* amorphous Al₂O₃ film surface with an areal OH density of 7.2/nm², reaction O-H* + Mo(PhEt)2 → O-Mo(PhEt)(PhEt·H)* (Mo(PhEt)2 = bis(ethylbenzene)molybdenum) at a full inhibitor layer of butylphosphonic acid (bound by BuPO3H2 + OH* → PC4H10O3* + H2O; 5.4 per nm²), A = 1.11 nm² per cell: rev-vdW-DF2//r2SCAN+rVV10 (remark: not checked against measurements; a surface atom is drawn up, over an unknown barrier; from a constrained structure, not a true saddle; one patch of a glass that a learned potential made; the reference layer relaxed to a lower form; the slab has a lower form) ΔE_TS (vs. separated reactants) 15.89 eV, E_TS(inhibited) − E_TS(uninhibited), each at its best site 15.43 eV
* Cu₂O(100) with 5.6 bridging OH/nm² (model of native copper oxide), reaction Hf(NMe2)4 → Hf(NMe2)3* + NMe2* (Hf(NMe2)4 = tetrakis(dimethylamido)hafnium) at a full inhibitor layer of ethanol (bound by EtOH + OH* → C2H5O* + H2O; 5.6 per nm²), 10 Pa gas pressure, 1.43 nm² cell: transition-state theory on r2SCAN+rVV10 (remark: not checked against measurements; a surface atom is drawn up, over an unknown barrier; from a constrained structure, not a true saddle; with estimated vibrations) log10(ν / s⁻¹) of the reaction out of the adsorbed state at 250 °C 9.9, lg(k/s⁻¹) for the reaction starting from the adsorbed state, 250 °C -29.8
* gas-phase reaction GaMe3(NCMe) → GaMe3 + MeCN, NCMe: acetonitrile: PBE0-D3(BJ) length of the Ga-N bond to the dissociating ligand before dissociation 2.228 Å, total Wiberg-Mayer bond order to the leaving ligand 0.36, compliance-based force constant of the bond that breaks 37 N/m, QTAIM charge of the leaving ligand in the reactant 0.04 e, unrelaxed electronic dissociation energy 56 kJ/mol
* amorphous InGaZnO₄ (a-InGaZnO₄), Zn atom (with a share of the trapped electrons; neighbours O at 1.92, 2.08 and 2.19 Å; nearest metal Ga at 2.41 Å; 2.47 Å from the defect) at interstitial H (charge -1; as a hydroxyl; nearest metals Zn at 2.5 Å, Zn at 2.6 Å, In at 2.6 Å, In at 2.8 Å and Ga at 2.9 Å): HSE06 on r2SCAN geometries (remark: such values missed their lab check; a learned potential made the glass; metals trap two of the electrons, and in HSE06 such forms are almost never as stable as charge +1; includes a lasting rearrangement of the glass) QCC C_Q for Zn-67 -29.6 MHz, asymmetry parameter η of the electric field gradient tensor 0.43
* magnesium oxide MgO, Fe_Mg: DFT-HSE06 (remark: this method missed its lab check) lowest stable defect charge state -1 e
* Rh surface vacancy at the fcc Rh (111) surface, unreconstructed surface, larger 150-site supercell: RPBE (remark: the same calculation in r2SCAN missed its lab check on pure metals' adatoms) migration activation energy 1.26 eV
* Al(N(CH3)2)3 adsorbed on Al/Rh-terminated RhAl(110) precovered with 12.4 F per nm², in-plane cell area 1.77 nm²: rev-vdW-DF2 (remark: this method missed its lab check on clean surfaces; the surface itself rearranges; the layer rearranges into a higher form than its reference, and a lower one may exist; an adsorbed state may be short-lived; the layer has a lower arrangement that the search missed; may include a further rebuilding of the surface; it binds differently on the clean surface) change in adsorbate binding energy from the clean surface (positive = weakened, negative = strengthened) 0.10 eV
* cerium-doped HfO₂, monoclinic P21/c polymorph, 6.25% cation-site doping, ε_xx = ε_yy = +2% referred to the polar phase's (001) plane, this phase's own lowest-energy orientation, one SQS realization, Hf₃₀Ce₂O₆₄: r2SCAN+rVV10 (remark: not checked against measurements) min(a_pc, b_pc, c_pc) 5.144 Å, intermediate pseudocubic lattice constant 5.147 Å, largest pseudocubic lattice parameter 5.357 Å
* gaseous MoFCl⁺, quartet, cation of: chlorofluoromolybdenum: ωB97M-V//ωB97X-D3(BJ) (remark: the doublet is spin-contaminated, so the true gap may differ much) change in electronic energy from quartet to doublet 0.43 eV
* O vacancy near the amorphous Al₂O₃/amorphous InGaZn₄O₇ interface, 1.4 Å into the amorphous InGaZn4O7 from interface 2, total charge +1, reaction: H in the O vacancy → the vacancy + H on a nearby anion: HISS (remark: one path at one site in one model; the products have a lower arrangement; not checked against measurements) E_a,rev 0.92 eV, energy of reaction (final minus initial state) 1.09 eV
* clean NiAl(110), O atom (bonded to H and C, and to Al of the surface) of intact adsorbed HCOOH, surface coverage 1.08 nm⁻²: r2SCAN on r2SCAN+rVV10 geometries Bader atomic charge q(O) in the electronic ground state -1.28 e, atoms-in-molecules (AIM) charge on O with the core vacancy present and its charge counted -0.84 e, Bader electrons gained by the adsorbate upon core-hole creation (overestimates the charge transfer) 0.50
* 3-atom W cluster on chlorinated monoclinic HfO2(-111), with 2.3 terminal Cl and 6.9 bridging Cl per nm², lowest-energy structure found, surface reactions included: rev-vdW-DF2 (remark: the same calculation in r2SCAN+rVV10 missed its lab check; it reacts with the surface, and a lower structure may well be missing) energy per atom relative to the bulk metal 3.22 eV, mean adsorption energy per atom relative to free atoms (positive = exothermic) 5.51 eV